Q: What does r²SCAN+rVV10 give for a (11-2)-oriented O5 Pd1 Te2 surface (space group No. 15)?
A: The surface energy γ is 0.4 J m⁻².

Task: estimate the r²SCAN+rVV10 result for the (110) surface of In8SbAs7 (space group F-43m).
Answer: surface energy γ 0.7 J m⁻²

Q: What does r2SCAN give for a (010)-oriented Cs1 I3 Sr1 surface (space group No. 62)?
A: The surface energy γ is 0.2 J m⁻².

Task: estimate the r2SCAN result for a (112)-oriented Al1 Ir1 Mn2 surface (space group No. 123).
Answer: surface energy γ 1.7 J m⁻²

Task: estimate the PBEsol result for a (210)-oriented As4 Mo1 Nb4 surface (space group No. 87).
Answer: surface energy γ 1.4 J m⁻²

Q: What does r2SCAN give for the (104) surface of YMnCoSi2 (space group P4/nmm)?
A: The surface energy γ is 1.7 J m⁻².

Task: estimate the r²SCAN+rVV10 result for a (20-1)-oriented As2 Mg9 Sb4 surface (space group No. 12).
Answer: surface energy γ 0.6 J m⁻²

Q: What does r2SCAN give for a (201)-oriented H8 Hf1 Sc3 surface (space group No. 65)?
A: The surface energy γ is 1.1 J m⁻².

Task: estimate the r2SCAN result for a (011)-oriented N3 W2 surface (space group No. 8).
Answer: surface energy γ 2.4 J m⁻²

Q: What does r2SCAN give for the (10-14) surface of Cr6CN3 (space group R3)?
A: The surface energy γ is 1.8 J m⁻².

Task: estimate the PBEsol result for the (001) surface of Zr2Ir3Pt3 (space group Pmmm).
Answer: surface energy γ 2.8 J m⁻²

Q: What does r2SCAN give for the (010) surface of Co3Si (space group Cmcm)?
A: The surface energy γ is 2.2 J m⁻².

Q: What does r2SCAN give for a (10-17)-oriented F1 Mg2 N1 surface (space group No. 166)?
A: The surface energy γ is 0.8 J m⁻².

Q: What does r²SCAN+rVV10 give for a (11-23)-oriented As1 F5 surface (space group No. 194)?
A: The surface energy γ is 0.1 J m⁻².

Task: estimate the r2SCAN result for a (111)-oriented Fe4 Si2 Ti1 Zn1 surface (space group No. 123).
Answer: surface energy γ 2.1 J m⁻²

Q: What does r²SCAN+rVV10 give for a (001)-oriented As2 Ca1 Sb1 surface (space group No. 2)?
A: The surface energy γ is 0.5 J m⁻².

Task: estimate the r2SCAN result for a (31-1)-oriented Ni5 Pt2 surface (space group No. 12).
Answer: surface energy γ 1.9 J m⁻²

Q: What does r²SCAN+rVV10 give for a (110)-oriented Cs1 Se2 V1 surface (space group No. 122)?
A: The surface energy γ is 0.3 J m⁻².

Q: What does r2SCAN give for the (110) surface of Sc2Mn3Fe (space group Cmcm)?
A: The surface energy γ is 1.6 J m⁻².

Q: What does r2SCAN give for a (10-19)-oriented C3 Hf4 N2 Re1 Ta2 surface (space group No. 194)?
A: The surface energy γ is 2.6 J m⁻².

Q: What does r2SCAN give for the (110) surface of Ba2BiInO6 (space group Fm-3m)?
A: The surface energy γ is 1.2 J m⁻².

Task: estimate the r2SCAN result for a (01-15)-oriented Co1 O3 Tc1 surface (space group No. 161) (remark: may be polar).
Answer: surface energy γ 1.6 J m⁻²

Q: What does r2SCAN give for a (310)-oriented Tc1 Ti1 surface (space group No. 221)?
A: The surface energy γ is 2.8 J m⁻².

Task: estimate the r2SCAN result for the (211) surface of ZrTe (space group I41md).
Answer: surface energy γ 1.1 J m⁻²